RPBE run on PtSi (Pnma), P on Pt's site (remark: not checked against measurements; the crystal distorts easily, so it may depend on the cell) finished: formation energy relative to that of P's most stable site (extreme Pt-rich limit, where a native defect costs no energy) = 1.10 eV, formation energy relative to that of P's most stable site (extreme Si-rich limit, where a native defect costs no energy) = 0.00 eV, formation energy relative to that of P's most stable site (chemical potentials midway between their two extremes) = 0.52 eV
r2SCAN+rVV10 run on clean (110) surface of tungsten, reaction HfCl4 → HfCl3* + Cl* at a full inhibitor layer of hexafluoroacetylacetone (enol) (bound by Hhfac → C5HO2F6* + ½ H2; 2.0 per nm²), less one molecule per cell,, 1.48 nm² supercell (remark: not checked against measurements) finished: transition-state energy (relative to the separated reactants) = -2.53 eV, shift of the transition-state energy by the inhibitor (inhibited less uninhibited surface, each at its best site) = 0.49 eV, reaction energy (from the separated reactants to the adsorbed products) = -2.75 eV
HSE06 hybrid DFT run on Cl-doped amorphous Ga-Zn-O (one Cl_O, Ga:Zn = 1:5), at an O site with original Zn–O bond lengths of 1.90, 1.95, 1.99 and 2.06 Å (remark: a learned potential made the glass; not checked against measurements; one site in one model; includes a lasting rearrangement of the glass) finished: transition level below conduction band (+1/-1) = -0.53 eV
LAK + Boltzmann transport with a constant mean free path run on TiAl2 (I41/amd), r2SCAN structure (remark: the same calculation in r2SCAN missed its lab check; so anisotropic that a polycrystal's value can lie far from the mean) finished: ordinary weak-field Hall coefficient at 295 K (negative if electron-like) (field along a) = -1.21 ×10⁻¹⁰ m³/C, ordinary weak-field Hall coefficient at 295 K (negative if electron-like) (field along c) = -2.14 ×10⁻¹⁰ m³/C, ordinary weak-field Hall coefficient at 295 K (negative if electron-like) (averaged over directions) = -1.52 ×10⁻¹⁰ m³/C
r2SCAN+rVV10 run on amorphous SiO2 with a surface OH density of 4.1 nm⁻², band of the antisymmetric deformation of CH3 bonded to C (mixed with the scissor of CH2 bonded to C and N; antisymmetric deformation of CH3 bonded to N; 7 modes per cell) at the reacting site before the step O-H* + O-Hf(NEtMe)3* → (O)2Hf(NEtMe)2* + HNEtMe (earlier: Hf(NEtMe)4 binds at O-H and loses NEtMe as HNEtMe), cell area 1.5 nm² (remark: such values missed their lab check in r2SCAN+rVV10; one small patch, and a learned potential made the glass) finished: harmonic wavenumber (intensity-weighted mean) = 1479 cm-1, harmonic wavenumber with D in place of H = 1064 cm-1
optB88-vdW//r2SCAN+rVV10 run on AlN(0001), with NH2 on three in four of the top Al atoms and NH3 on the rest, reaction N-H* + MoO2Cl2 → N-MoO2Cl* + HCl, 1.00 nm² cell (remark: not checked against measurements; other bonds change too; the adsorbed by-product has given its proton to another atom; the polar slab has an unscreened field) finished: reaction energy (from the separated reactants to the adsorbed products) = -1.13 eV, desorption energy of the gaseous product = 0.87 eV
PBEsol on rescaled r2SCAN geometries run on TaC (Fm-3m, no. 225), chlorine at an interstitial site (Cl_i), Cl kicks out one C and occupies its site, HCl and H2 partial pressures of 1 bar each, neglecting compound formation (remark: not checked against measurements; the small cell strains the interstitial, raising its energy) finished: log10 of the solubility in Cl atoms per host atom (100 °C) = -128.5, log10 of the solubility in Cl atoms per host atom (400 °C) = -73.2, log10 of the solubility in Cl atoms per host atom (800 °C) = -47.5
HSE06-D3(BJ) on r2SCAN+rVV10 geometries run on 5-layer stack of WSe2 in AbA BcB AbA BcB CaC stacking, site letters run upward through the stack, cations lowercase and anions uppercase (remark: not checked against measurements) finished: electrostatic potential step (vacuum above minus below) = -90.7 mV, out-of-plane 2D polarization (positive upward) = -0.803 pC/m
HSE06 hybrid DFT run on β-Si3N4 (P6_3/m, no. 176), oxygen–phosphorus complex (O_i–P_Si), lowest-energy configuration for each charge state (remark: the pair may not be bound; the supercell may bias an open shell's anisotropy; it may have changed its form; a charge isn't stable at this strain; not checked against measurements) finished: transition level above the valence band top at -2% biaxial strain in the (001) plane (+1/0) = 1.622 eV
PBEsol (partly with r2SCAN force constants) + T-matrix and Boltzmann transport run on 4H-SiC (P6_3mc, no. 186), indium-for-silicon substitution (In_Si), polytype 4H, site Si_h, q = -1, N_def = 1E20 cm^-3, T = 300 K, BTE-RTA, carrier scattering excluded (remark: the same calculation in r2SCAN missed its lab check on dopants that give free carriers; the defect's scattering is probably a little low; from a small supercell, whose images affect the defect strongly) finished: phonon frequency (below which 50% of the heat is carried) = 2.6 THz, phonon mean free path (below which 50% of the heat is carried) = 640 nm
PBE0-D3(BJ)//ωB97X-D3(BJ) run on gaseous GeMe3(OSiMe3), name: trimethyl(trimethylsiloxy)germane (remark: not checked against measurements) finished: vertical ionization energy = 9.07 eV, adiabatic ionization energy = 8.62 eV
r2SCAN-D4//PBE0-D3(BJ) run on gas-phase reaction SeH(OMe) → Se + MeOH (remark: not checked against measurements) finished: reaction enthalpy at 298 K = 103.0 kJ/mol
HSE06 hybrid DFT run on wurtzite-type AlN with beryllium substituted on 16.7% and silicon on 16.7% of the cation sites, fully relaxed Al32Be8Si8N48 supercell, one special quasi-random structure (remark: not checked against measurements) finished: lattice constant a = 3.039 Å, lattice constant c = 4.865 Å
r2SCAN on r2SCAN+rVV10 geometries run on clean RuAl(110), surface Ru atom (bonded to H, 6 Al and 4 Ru, and to 2 B of the adsorbate; 0.2 Å above the adsorbate-free surface's top heavy atom) beside reacted B2H6 (split into B2H4 (on Ru) and 2 × H (on Ru)), surface concentration Γ = 1.00 nm⁻² (remark: other products may be lower) finished: Bader charge of Ru (ground state) = -1.33 e, Bader charge of Ru (with the core hole, counting its charge) = -1.30 e
r2SCAN meta-GGA run on amorphous InGaZnO4 cooled from the melt at 3 K/ps, H atom (neighbours Zn at 1.64 Å (which has 3 O), In at 2.17 Å (5 O); nearest O at 2.58 and 2.75 Å) at an O vacancy holding one H (charge 0; as H on metal; the missing O was bonded to 2 In, 1 Ga and 1 Zn; nearest metals Zn at 1.9 Å, Ga at 1.9 Å, In at 2.0 Å, In at 2.4 Å and Zn at 3.2 Å) (remark: a learned potential made the glass; it may ionize in a larger cell; this form is never the stable one in HSE06) finished: net s spin on the atom (in its PAW sphere) = 0.049 electrons
r2SCAN meta-GGA run on ZrO2 + 6.25 at.% Si (cation basis), orthorhombic Pbca, antipolar, epitaxially strained to the (001) plane of the polar phase at -3% biaxial strain, in its own lowest-energy orientation, single Zr30Si2O64 SQS (remark: not checked against measurements) finished: energy relative to the polar Pca21 film = -12.1 meV per formula unit
DD-r2SCAN run on wurtzite GaN (P6_3mc, no. 186), iron-for-gallium substitution (Fe_Ga), lowest-energy configuration for each charge state (remark: not checked against measurements) finished: relaxation volume (charge -1, Fermi level at the valence band top) = 3.2 Å³, relaxation volume (charge -1, Fermi level at the conduction band bottom) = -2.8 Å³, slope of the formation energy with tensile biaxial strain in the (001) plane (charge -1, Fermi level at the valence band top) = -40 meV/%, slope of the formation energy with tensile strain under uniaxial stress along [100] (charge -1, Fermi level at the valence band top, minimum over orientations) = -18 meV/%, slope of the formation energy with tensile strain under uniaxial stress along [100] (charge -1, Fermi level at the valence band top, maximum over orientations) = -5 meV/%
ωB97X-D3(BJ) run on gaseous FCO, name: fluoroformyl radical finished: C-O distance = 1.166 Å, C-F distance = 1.329 Å, F-C-O angle = 128 degrees
r2SCAN meta-GGA run on alpha-Al2O3 (R-3c, no. 167), nitrogen-for-oxygen substitution (N_O), charge +3, C1 symmetry, atom: the defect's N, with 2 O and 3 Al as neighbours (remark: the structure may be metastable in r2SCAN) finished: on-site force constant (stiffest axis, with all other atoms held) = 29.4 eV/Å², on-site force constant (middle axis, with all other atoms held) = 19.5 eV/Å², on-site force constant (softest axis, with all other atoms held) = 17.7 eV/Å²
dielectric-dependent range-separated hybrid r2SCAN run on Hf_Mo–V_Te complex in free-standing monolayer 2H-MoTe2 finished: most stable charge with Fermi level in mid gap = -1 e, highest stable charge = 1 e, lowest stable charge = -2 e
HSE06-D3//r2SCAN+rVV10 run on GaMe3 adsorbed on fluorinated bixbyite In2O3(111), with 10.1 F per nm², coverage 0.56 per nm², reacted: split into GaC2H6 (on F) and CH3 (on In), 1 Ga-C bond opened (remark: not checked against measurements; one of several forms of this termination; other products may be lower) finished: reactive adsorption energy from the gas (negative if exothermic) = -2.57 eV
harmonic transition-state theory on rev-vdW-DF2 run on *MoOF4 + *Zn → *MoOF3 + *ZnF on Mo(110) (remark: this method missed its lab check on barriers; only an estimate, as no saddle converged; further bonds break past the saddle) finished: log10 of the forward rate constant in s⁻¹ (200 °C, per site at unit coverages) = 8.7, log10 of the forward rate constant in s⁻¹ (300 °C, per site at unit coverages) = 9.7, log10 of the forward rate constant in s⁻¹ (400 °C, per site at unit coverages) = 10.3, log10 of the backward rate constant in s⁻¹ (300 °C, per site at unit coverages) = 6.5
a collision-limit estimate on PBE0-D3(BJ) run on the gas-phase reaction SbHMe2 → SbMe2 + H (remark: not checked against measurements) finished: log10 of an upper bound on the high-pressure rate constant in s⁻¹ (200 °C) = -13.2, log10 of an upper bound on the high-pressure rate constant in s⁻¹ (300 °C) = -8.1, log10 of an upper bound on the high-pressure rate constant in s⁻¹ (400 °C) = -4.4
HSE06-D3(BJ)//r2SCAN+rVV10 run on clean w-ZnO(10-10), etch step *Zn + *OH + HF(g) → *Zn-F + H2O(g) (HF turning OH into H2O; once the site has reacted with 1 HF), 1.34 nm² surface cell finished: theoretical gap of the thin slab with its surface states (before the step) = 2.53 eV, highest occupied level of the slab (before the step, relative to vacuum) = -6.99 eV, lowest unoccupied level of the slab (before the step, relative to vacuum) = -4.47 eV, theoretical gap of the thin slab with its surface states (after the step, with any gaseous product gone) = 2.53 eV, highest occupied level of the slab (after the step, with any gaseous product gone, relative to vacuum) = -7.00 eV, lowest unoccupied level of the slab (after the step, with any gaseous product gone, relative to vacuum) = -4.47 eV
rev-vdW-DF2//r2SCAN+rVV10 run on α-AlF3(01-12) at its fivefold site, reaction Al(hfac)2* + F* + Hhfac(g) → Al(hfac)3* + HF(g) at a top Al atom (originally bonded to 5 F), 1.92 nm² cell (remark: not checked against measurements; a state may be metastable) finished: reaction energy of the ligand's uptake = 0.92 eV
HSE06 hybrid DFT run on wurtzite-type Al0.75Sc0.25N with zinc substituted on 8.33% and titanium on 8.33% of the cation sites, fully relaxed Al28Sc12Ti4Zn4N48 supercell, one special quasi-random structure (remark: the same calculation in r2SCAN+rVV10 missed its lab check) finished: optical permittivity perpendicular to c = 4.99, optical permittivity along c = 5.29
r2SCAN meta-GGA run on amorphous Ta50Si20N30 with one Ta atom replaced by Cu, mean of the per-site values (remark: not checked against measurements; a learned potential made the glass; some hops end in hardly any well; sites were chosen for an easy hop of the host's atom) finished: barrier to hop into a neighbouring Ta vacancy = 0.45 eV, activation energy of the vacancy hop relative to Ta's own (barrier difference less binding) = -1.45 eV
r2SCAN+rVV10 run on Ru(0001) with 4.0 F/nm² on the terrace, etch step *RuOF2 + *F → RuOF3(g) (the Ru is an adatom, and takes F from the terrace), 1.01 nm² surface cell (remark: not checked against measurements; other bonds change too; the open-shell product is less sure) finished: overall barrier (largest rise from any state to a later one, desorption included) = 5.04 eV
transition-state theory on CCSD(T)//PBE0-D3(BJ) run on gas-phase reaction GaMe2Cl + H2O → GaMeCl(OH) + CH4 (remark: not checked against measurements; the barrier from the reactants' complex may be much higher) finished: log10 of the rate per molecule in s⁻¹ under 100 Pa of the co-reactant (200 °C) = -4.8, log10 of the rate per molecule in s⁻¹ under 100 Pa of the co-reactant (300 °C) = -3.5, log10 of the rate per molecule in s⁻¹ under 100 Pa of the co-reactant (400 °C) = -2.5
rev-vdW-DF2 run on the reaction Rh(CH2CHCH2)3(g) + 3/2 H2(g) → Rh(s) + 3 CH3CHCH2(g) (remark: this method missed its lab check, putting depositions too far uphill) finished: electronic reaction energy = -1.94 eV, reaction free energy with each gas at 1 bar (200 °C) = -2.59 eV, reaction free energy with each gas at 1 bar (300 °C) = -2.77 eV, reaction free energy with each gas at 1 bar (400 °C) = -2.94 eV
PBE0-D3(BJ)//ωB97X-D3(BJ) run on gas-phase DEA channel AlH2(NCO) + e⁻ → AlH2 + NCO⁻ (remark: not checked against measurements) finished: thermochemical threshold energy at 0 K = 1.78 eV
transition-state theory with Eckart tunneling on PW6B95-D3(BJ)//ωB97X-D3(BJ) run on gas-phase abstraction Rh(C2H4)2(acac) + OH → Rh(CH3C(O)CHC(CH2)O)(C2H4)2 + H2O, acac: acetylacetonate (remark: not checked against measurements) finished: log10 of the rate constant in cm³ molecule⁻¹ s⁻¹ (100 °C, high-pressure limit) = -11.9, log10 of the rate constant in cm³ molecule⁻¹ s⁻¹ (200 °C, high-pressure limit) = -12.0, log10 of the rate constant in cm³ molecule⁻¹ s⁻¹ (300 °C, high-pressure limit) = -12.0, log10 of the rate constant in cm³ molecule⁻¹ s⁻¹ (400 °C, high-pressure limit) = -12.0